Simulation summary

## CdHgZn3S5(11-20) surface (space group R3m, #160), 5.9 Å slab
PET-OMat-S (machine-learned potential) results
surface energy: 0.30 J m-2

## LaRu2As2 (space group I4/mmm), (100) surface, 4.2 Å film
DFT (PBE) results
remark: doubtful: it includes the strain energy of another functional's geometry
surface energy: 1.16 J m-2

## Cd2SSe(11-20) surface (space group P3m1, #156), 8.4 Å slab
PBEsol+D3 results
remark: doubtful: it includes the strain energy of another functional's geometry
surface energy: 0.49 J m-2

## chalcopyrite lithium indium ditelluride(110) surface, 4.6 Å slab
rev-vdW-DF2 results
remark: doubtful: it includes the strain energy of another functional's geometry
surface energy: 0.30 J m-2

## scheelite zirconium orthogermanate(001) surface, 10.5 Å slab
DFT (LDA) results
remark: doubtful: it includes the strain energy of another functional's geometry
surface energy: 1.37 J m-2

## RuPt4(110) surface (space group I4/mmm, #139), 5.9 Å slab
DFT (PBEsol) results
remark: doubtful: it includes the strain energy of another functional's geometry
surface energy: 2.52 J m-2

## CdSnSb2(11-20) surface (space group P3m1, #156), 9.2 Å slab
DFT (LDA) results
remark: doubtful: it includes the strain energy of another functional's geometry
surface energy: 0.42 J m-2

## Pd (space group Fm-3m), (001) surface, 11.6 Å film
PET-OMAD-S (machine-learned potential) results
surface energy: 1.77 J m-2
measured: Pd (fcc, Fm-3m): mean surface energy = 2.1 J/m²

## α-germanium(II) telluride(11-20) surface (space group R3m, #160), 16.6 Å slab
DFT (PBE) results
remark: doubtful: it includes the strain energy of another functional's geometry
surface energy: 0.19 J m-2

## Hg2SSe(11-20) surface (space group P3m1, #156), 6.4 Å slab
DFT (PBEsol) results
surface energy: 0.19 J m-2

## γ-TiCu(100) surface, 9.4 Å slab
DFT (PBEsol) results
remark: doubtful: it includes the strain energy of another functional's geometry
surface energy: 2.27 J m-2

## InGaAl2N4 (space group I-4), (100) surface, 11.3 Å film
DFT (r2SCAN) results
surface energy: 2.86 J m-2

## MoGeSi(100) surface (space group Cmmm, #65), 7.0 Å slab
PET-MAD-S 1.6 (machine-learned potential) results
surface energy: 1.83 J m-2

## t-zirconium oxide(100) surface, 14.3 Å slab
DFT (r2SCAN) results
remark: doubtful: it includes the strain energy of another functional's geometry
surface energy: 1.35 J m-2
measured: ZrO2 (tetragonal, P42/nmc): mean surface energy = 0.9 J/m² (powder, nanostructure, surface enthalpy, nanocrystalline, area from XRD crystallite size, oxide melt solution calorimetry)

## NaCl-type indium monophosphide(110) surface, 5.8 Å slab
rSCAN results
remark: doubtful: it includes the strain energy of another functional's geometry
surface energy: 0.82 J m-2
measured: InP (F-43m): surface energy = 0.86 J/m² ((110) face, fracture surface energy)

## SrMg(110) surface (space group Pm-3m, #221), 17.8 Å slab
revPBE results
remark: doubtful: it includes the strain energy of another functional's geometry
surface energy: 0.45 J m-2

## β-LiPb(110) surface (space group Pm-3m, #221), 7.4 Å slab
r2SCAN+D3(BJ) results
remark: doubtful: it includes the strain energy of another functional's geometry
surface energy: 0.63 J m-2

## layered hexagonal aluminium nitride(10-10) surface (space group P63/mmc, #194), 14.3 Å slab
WC results
remark: doubtful: it includes the strain energy of another functional's geometry
surface energy: 2.03 J m-2

## Ti2CN(10-10) surface (space group R-3m, #166), 4.4 Å slab
DFT (PBEsol) results
remark: doubtful: it includes the strain energy of another functional's geometry
surface energy: 4.07 J m-2

## Sr4MgZnN4 (space group Cmmm), (100) surface, 8.1 Å film
DFT (LDA) results
remark: doubtful: it includes the strain energy of another functional's geometry
surface energy: 0.76 J m-2

## lacunar spinel Mo4GaS8(001) surface (space group F-43m, #216), 14.7 Å slab
DFT (PBE) results
surface energy: 0.37 J m-2

## CrPtTe4 (space group P-3m1), (10-10) surface, 6.9 Å film
DFT (PBEsol) results
surface energy: 0.67 J m-2

## In3PAsSb(100) surface (space group Imm2, #44), 8.9 Å slab
DFT (PBEsol) results
remark: doubtful: it includes the strain energy of another functional's geometry
surface energy: 0.49 J m-2

## InGa2AlSb4(11-20) surface (space group R3m, #160), 8.8 Å slab
DFT (PBE) results
remark: doubtful: it includes the strain energy of another functional's geometry
surface energy: 0.40 J m-2